DFT results

| compound | system | theory | remark | energy relative to AbCaB CaBcA stacking [meV per unit cell] | interlayer spacing between the facing atomic planes [Å] |
|---|---|---|---|---|---|
| parallel bilayer of Bi2SeTe2 midway between AbCaB CaBcA and AbCaB AbCaB stacking | sites lettered from the bottom, anions in capitals | optB86b-vdW | not checked against measurements; sensitive to the choice of valence shells | 46.05 | 3.177 |
| parallel bilayer of Bi2Se3 in AbCaB BcAbC stacking | sites lettered from the bottom, anions in capitals | LDA | not checked against measurements | 148.25 | 3.435 |